We ran HSE06 on r2SCAN geometries on an O atom (bonded to 1 In and 3 Zn; 3.23 Å from the defect) at an O vacancy with one H 2.6 Å away (charge -1; as H on metal; the missing O was bonded to 2 In and 1 Zn; the metals nearest to the vacant site are Zn at 1.7 Å, In at 1.7 Å, In at 1.9 Å, In at 3.2 Å and Zn at 3.7 Å) in amorphous In-Zn mixed oxide with a molar In-to-Zn ratio of 1:2 (remark: such values missed their lab check; a learned potential made the glass; metals trap two of the electrons, and in HSE06 such forms are almost never as stable as charge +1) and found that its quadrupole coupling C_Q of ¹⁷O is 2.49 MHz.

We ran r²SCAN on an O atom (bonded to 2 In and 2 Ga at 2.03 to 2.25 Å) in In-Ga-Zn oxide (amorphous, 2:1:3 metal atomic ratio) (defect-free, quenched sample 4) (remark: such values missed their lab check; a learned potential made the glass) and found that its quadrupole coupling C_Q of ¹⁷O is 3.35 MHz and its field-gradient asymmetry η is 0.32.

When an O atom (bonded to 1 In, 1 Ga and 2 Zn; 3.88 Å from the defect) at interstitial H (charge +1; as a hydroxyl; nearest metals In at 2.5 Å, Zn at 2.5 Å, Zn at 2.8 Å, In at 2.9 Å and In at 3.0 Å) in In-Ga-Zn oxide (amorphous, 3:2:1 metal atomic ratio) is calculated with LAK on r2SCAN geometries (remark: such values missed their lab check; a learned potential made the glass), the quadrupole coupling C_Q of ¹⁷O is -3.34 MHz.

When an O atom (bonded to 3 Ga; 3.29 Å from the defect) at an O vacancy (charge 0; the missing O was bonded to 3 Ga; nearest metals Ga at 1.6 Å, Ga at 1.7 Å, Ga at 1.8 Å, Ga at 3.2 Å and Ga at 3.4 Å) in a-Ga2O3 is calculated with r²SCAN (remark: such values missed their lab check; a learned potential made the glass), the quadrupole coupling C_Q of ¹⁷O is 4.59 MHz and the field-gradient asymmetry η is 0.36.

When an O atom (bonded to 4 In; 3.82 Å from the defect) at interstitial H (charge +1; as a hydroxyl; nearest metals In at 2.5 Å, In at 2.5 Å, In at 2.6 Å, In at 2.9 Å and Ga at 3.0 Å) in amorphous In-Ga mixed oxide with a molar In-to-Ga ratio of 2:1 is calculated with r²SCAN (remark: such values missed their lab check; a learned potential made the glass), the quadrupole coupling C_Q of ¹⁷O is 4.56 MHz and the field-gradient asymmetry η is 0.39.

We ran LAK on r2SCAN geometries on an O atom (bonded to 2 In and 1 Ga; 2.65 Å from the defect) at an O vacancy holding two H (charge +2; as one H on metal and a hydroxyl; the missing O was bonded to 3 Ga; nearest metals Ga at 1.5 Å, Zn at 2.9 Å, Ga at 3.0 Å, Ga at 3.0 Å and Ga at 3.0 Å) in In-Ga-Zn oxide (amorphous, 1:4:1 metal atomic ratio) (remark: such values missed their lab check; a learned potential made the glass; includes a lasting rearrangement of the glass) and found that its quadrupole coupling C_Q of ¹⁷O is 4.71 MHz.

We ran r²SCAN on an O atom (bonded to 1 In and 3 Zn; 2.64 Å from the defect) at an O vacancy holding two H (charge +2; as one H on metal and a hydroxyl; the missing O was bonded to 1 In and 3 Zn; nearest metals In at 1.9 Å, Zn at 2.2 Å, Zn at 2.2 Å, Zn at 2.3 Å and In at 3.3 Å) in amorphous In-Zn oxide (In:Zn = 1:3) (remark: such values missed their lab check; a learned potential made the glass) and found that its quadrupole coupling C_Q of ¹⁷O is -1.75 MHz and its field-gradient asymmetry η is 0.77.

When an O atom (bonded to 3 Ga; 2.84 Å from the defect) at interstitial H (charge -1; as H on metal; nearest metals Ga at 1.7 Å, In at 2.2 Å, Ga at 2.8 Å, Zn at 2.9 Å and In at 3.0 Å) in amorphous In-Ga-Zn oxide (In:Ga:Zn = 2:3:1) is calculated with r²SCAN (remark: such values missed their lab check; a learned potential made the glass; usually not the lowest form at this charge; includes a lasting rearrangement of the glass), the quadrupole coupling C_Q of ¹⁷O is 5.10 MHz and the field-gradient asymmetry η is 0.19.

We ran HSE06 on r2SCAN geometries on an O atom (bonded to 3 Ga; 3.03 Å from the defect) at an O vacancy (charge 0; the missing O was bonded to 2 In and 2 Ga; nearest metals Ga at 1.5 Å, In at 1.8 Å, In at 2.2 Å, Ga at 2.5 Å and Ga at 3.7 Å) in amorphous In-Ga mixed oxide with a molar In-to-Ga ratio of 1:2 (remark: such values missed their lab check; a learned potential made the glass) and found that its quadrupole coupling C_Q of ¹⁷O is 4.30 MHz.

When an O atom (bonded to 3 In and 1 Zn at 2.02 to 2.29 Å) in amorphous In-Zn oxide (In:Zn = 5:1) (defect-free, quenched sample 6) is calculated with r²SCAN (remark: such values missed their lab check; a learned potential made the glass), the quadrupole coupling C_Q of ¹⁷O is 3.54 MHz and the field-gradient asymmetry η is 0.01.

When an O atom (bonded to 4 Zn; 3.41 Å from the defect) at an O vacancy (charge 0; the missing O was bonded to 4 Zn; nearest metals Zn at 1.5 Å, Zn at 1.7 Å, Zn at 2.4 Å, Zn at 2.9 Å and Zn at 3.0 Å) in amorphous Ga-Zn oxide (Ga:Zn = 1:5) is calculated with HSE06 on r2SCAN geometries (remark: such values missed their lab check; a learned potential made the glass; includes a lasting rearrangement of the glass), the quadrupole coupling C_Q of ¹⁷O is 2.29 MHz.

When an O atom (bonded to 3 Ga; to 2 Ga and 1 Zn without the defect; 2.64 Å from the defect) at an O vacancy holding one H (charge -1; as H on metal; the missing O was bonded to 3 Ga and 1 Zn; nearest metals Ga at 1.6 Å, Ga at 1.7 Å, Ga at 2.3 Å, Zn at 2.6 Å and Ga at 3.4 Å) in amorphous Ga-Zn mixed oxide with a molar Ga-to-Zn ratio of 5:1 is calculated with LAK on r2SCAN geometries (remark: such values missed their lab check; a learned potential made the glass; metals trap two of the electrons), the quadrupole coupling C_Q of ¹⁷O is 5.10 MHz.

When an O atom (bonded to 4 In; 3.31 Å from the defect) at an O vacancy (charge +2; the missing O was bonded to 2 In and 1 Ga; nearest metals Ga at 2.2 Å, In at 2.3 Å, In at 2.4 Å, Zn at 3.0 Å and In at 3.0 Å) in In-Ga-Zn oxide (amorphous, 4:1:1 metal atomic ratio) is calculated with r²SCAN (remark: such values missed their lab check; a learned potential made the glass; includes a lasting rearrangement of the glass), the quadrupole coupling C_Q of ¹⁷O is -2.19 MHz and the field-gradient asymmetry η is 0.87.

We ran HSE06 on r2SCAN geometries on an O atom (bonded to 3 In; 3.03 Å from the defect) at an O vacancy holding one H (charge +1; as H on metal; the missing O was bonded to 4 In; nearest metals In at 2.0 Å, In at 2.5 Å, In at 2.6 Å, In at 3.4 Å and In at 4.2 Å) in In-Ga-Zn oxide (amorphous, 10:1:1 metal atomic ratio) (remark: such values missed their lab check; a learned potential made the glass) and found that its quadrupole coupling C_Q of ¹⁷O is 3.66 MHz.

We ran HSE06 on r2SCAN geometries on an O atom (bonded to 1 In, 1 Ga and 1 Zn; 3.07 Å from the defect) at interstitial H (charge +1; as a hydroxyl; nearest metals Ga at 2.3 Å, Zn at 2.3 Å, Zn at 2.7 Å, Ga at 2.8 Å and In at 3.0 Å) in low-density non-crystalline InGaZnO4 (mass density 5.53 g/cm³) (remark: such values missed their lab check; a learned potential made the glass) and found that its quadrupole coupling C_Q of ¹⁷O is 5.86 MHz.

We ran r²SCAN on an O atom (bonded to 2 Ga and 1 Zn at 1.82 to 1.93 Å) in amorphous Ga-Zn mixed oxide with a molar Ga-to-Zn ratio of 1:1 (defect-free, quenched sample 4) (remark: such values missed their lab check; a learned potential made the glass) and found that its quadrupole coupling C_Q of ¹⁷O is 5.66 MHz and its field-gradient asymmetry η is 0.57.

We ran r²SCAN on an O atom (bonded to 3 Ga; to 4 Ga without the defect; 3.79 Å from the defect) at an O vacancy holding one H (charge +1; as H on metal; the missing O was bonded to 3 Ga; nearest metals Ga at 1.8 Å, Ga at 2.0 Å, Ga at 2.1 Å, Ga at 3.1 Å and Ga at 3.6 Å) in amorphous In-Ga mixed oxide with a molar In-to-Ga ratio of 1:5 (remark: such values missed their lab check; a learned potential made the glass) and found that its quadrupole coupling C_Q of ¹⁷O is 5.25 MHz and its field-gradient asymmetry η is 0.12.

We ran HSE06 on r2SCAN geometries on an O atom (bonded to 1 In and 3 Zn at 1.92 to 2.18 Å) in In-Ga-Zn oxide (amorphous, 1:2:1 metal atomic ratio) (defect-free, quenched sample 7) (remark: such values missed their lab check; a learned potential made the glass) and found that its quadrupole coupling C_Q of ¹⁷O is -2.57 MHz.

When an O atom (bonded to 1 Ga and 2 Zn at 1.84 to 1.99 Å) in amorphous Ga-Zn mixed oxide with a molar Ga-to-Zn ratio of 2:1 (defect-free, quenched sample 5) is calculated with HSE06 on r2SCAN geometries (remark: such values missed their lab check; a learned potential made the glass), the quadrupole coupling C_Q of ¹⁷O is 5.52 MHz.

We ran HSE06 on r2SCAN geometries on an O atom (bonded to 2 Ga and 1 Zn; 2.82 Å from the defect) at interstitial H (charge +1; as a hydroxyl; nearest metals Ga at 2.3 Å, Zn at 2.4 Å, Zn at 2.4 Å, Ga at 2.7 Å and Zn at 2.7 Å) in In-Ga-Zn oxide (amorphous, 1:3:2 metal atomic ratio) (remark: such values missed their lab check; a learned potential made the glass) and found that its quadrupole coupling C_Q of ¹⁷O is 4.39 MHz.

When an O atom (bonded to 2 In and 1 Ga; 3.83 Å from the defect) at an O vacancy holding one H (charge -1; as H on metal; the missing O was bonded to 2 In and 2 Zn; nearest metals Zn at 2.0 Å, In at 2.0 Å, Zn at 2.2 Å, In at 2.4 Å and Zn at 3.1 Å) in In-Ga-Zn oxide (amorphous, 5:1:6 metal atomic ratio) is calculated with HSE06 on r2SCAN geometries (remark: such values missed their lab check; a learned potential made the glass; it may ionize in a larger cell; metals trap two of the electrons, and in HSE06 such forms are almost never as stable as charge +1), the quadrupole coupling C_Q of ¹⁷O is 4.85 MHz.

When an O atom (bonded to 1 Ga and 3 Zn; 2.99 Å from the defect) at an O vacancy holding two H (charge +2; as one H on metal and a hydroxyl; the missing O was bonded to 2 In and 2 Zn; nearest metals Zn at 1.9 Å, In at 2.2 Å, In at 2.5 Å, Zn at 2.6 Å and Ga at 3.3 Å) in amorphous In-Ga-Zn oxide (In:Ga:Zn = 1:1:2) is calculated with LAK on r2SCAN geometries (remark: such values missed their lab check; a learned potential made the glass), the quadrupole coupling C_Q of ¹⁷O is 3.92 MHz.

When an O atom (neighbours Ga at 1.96 Å (which has 4 O), Ga at 1.98 Å (4 O), Zn at 1.98 Å (4 O), Zn at 2.24 Å (4 O); 2.81 Å from the defect) at an O vacancy (charge +2; the missing O was bonded to 2 Ga and 2 Zn; nearest metals Zn at 2.1 Å, Ga at 2.5 Å, Zn at 2.5 Å, Ga at 3.3 Å and Ga at 3.3 Å) in In-Ga-Zn oxide (amorphous, 1:3:6 metal atomic ratio) is calculated with LAK on r2SCAN geometries (remark: such values missed their lab check; a learned potential made the glass; includes a lasting rearrangement of the glass), the quadrupole coupling C_Q of ¹⁷O is 3.23 MHz and the field-gradient asymmetry η is 0.68.

We ran LAK on r2SCAN geometries on an O atom (bonded to 2 In and 1 Ga; 2.61 Å from the defect) at interstitial H (charge -1; as H on metal; nearest metals Ga at 1.5 Å, In at 2.0 Å, In at 2.8 Å, Ga at 3.1 Å and In at 3.5 Å) in amorphous In-Ga mixed oxide with a molar In-to-Ga ratio of 1:1 (remark: such values missed their lab check; a learned potential made the glass; usually not the lowest form at this charge) and found that its quadrupole coupling C_Q of ¹⁷O is 4.00 MHz.

We ran HSE06 on r2SCAN geometries on an O atom (bonded to 3 In and 1 Zn; 2.27 Å from the defect) at an O vacancy holding one H (charge -1; as H on metal; the missing O was bonded to 3 In and 1 Zn; nearest metals In at 1.9 Å, In at 2.1 Å, In at 2.6 Å, Zn at 2.7 Å and In at 2.9 Å) in amorphous In-Zn mixed oxide with a molar In-to-Zn ratio of 2:1 (remark: such values missed their lab check; a learned potential made the glass; it may ionize in a larger cell; metals trap two of the electrons, and in HSE06 such forms are almost never as stable as charge +1) and found that its quadrupole coupling C_Q of ¹⁷O is -4.07 MHz.

We ran LAK on r2SCAN geometries on an O atom (bonded to 4 In; 3.94 Å from the defect) at an O vacancy holding two H (charge +2; as one H on metal and a hydroxyl; the missing O was bonded to 3 In and 1 Ga; nearest metals Ga at 2.0 Å, In at 2.1 Å, In at 2.2 Å, In at 2.4 Å and In at 3.6 Å) in amorphous In-Ga mixed oxide with a molar In-to-Ga ratio of 3:1 (remark: such values missed their lab check; a learned potential made the glass) and found that its quadrupole coupling C_Q of ¹⁷O is 2.79 MHz.